Computed values

[r2SCAN] C (Fd-3m), +4.5% shear strain between [110] and [001]: lowest optical phonon at the zone centre (negative if imaginary) = 1261 cm⁻¹, mean lattice thermal conductivity at 300 K = 2225 W/(m K), mean lattice thermal conductivity at 300 K with a single isotope of each element = 3161 W/(m K) [measured: unstrained C (diamond, Fd-3m): thermal conductivity = 2000 W/(m K) (type I)]
[PBEsol] monoclinic Mg2Si2P3Bi (C2, no. 5): lowest optical phonon at the zone centre (negative if imaginary) = 71.32 cm⁻¹
[PBEsol] monoclinic AgInSe2O8 (C2/m, no. 12): lowest optical phonon at the zone centre (negative if imaginary) = 36.82 cm⁻¹
[HSE06+D3(BJ)] trigonal W2Mo2S7Se (P3m1, no. 156), biaxial ε∥ = -1.5%, (0001) plane: lowest optical phonon at the zone centre (negative if imaginary) = 24.91 cm⁻¹
[PBEsol] rhombohedral CaSrSeTe (R3m, no. 160): lowest optical phonon at the zone centre (negative if imaginary) = 98.77 cm⁻¹, mean electronic relative permittivity = 6.189, long-wavelength refractive index (mean over directions) = 2.488, birefringence (extraordinary less ordinary index) = -0.009
[LDA] tetragonal NbPt2 (I4/mmm, no. 139): lowest optical phonon at the zone centre (negative if imaginary) = 113.2 cm⁻¹
[HSE03] tetragonal CdCuOS (P4/nmm, no. 129) (remark: doubtful: it relaxed to a cell whose proportions differ from the given one's by over 8%): lowest optical phonon at the zone centre (negative if imaginary) = 16.49 cm⁻¹
[r2SCAN] rhombohedral Al2PSb (R3m, no. 160), at p = 2 GPa: lowest optical phonon at the zone centre (negative if imaginary) = 76.78 cm⁻¹, mean lattice thermal conductivity at 300 K = 41.59 W/(m K), lattice thermal conductivity across the c axis at 300 K = 45.85 W/(m K), lattice thermal conductivity along the c axis at 300 K = 33.08 W/(m K), mean lattice thermal conductivity at 300 K with a single isotope of each element = 42.67 W/(m K)